When B3 AlSb (lattice fixed to that of GaSb) is calculated with SevenNet-l3i5 (machine-learned potential), the polycrystalline longitudinal sound velocity is 4.257 km s⁻¹, the vt (polycrystal) is 1.870 km s⁻¹ and the Debye temperature (elastic) is 203.9 K. Experiment gives unstrained AlSb (F-43m) a longitudinal speed of sound of 4.91 km/s, a transverse speed of sound of 2.84 km/s and a Debye temperature of 292 K (referred to 0 K). When InY2AlN4 in P3m1 is calculated with PET-OMat-S (machine-learned potential), the formation energy per atom is -1.00 eV/atom.